Simulation summary

DFT (r2SCAN) run on SrCaGa2Si2 (P-6m2) finished: magnetic moment per atom = 0.00 Bohr magnetons per atom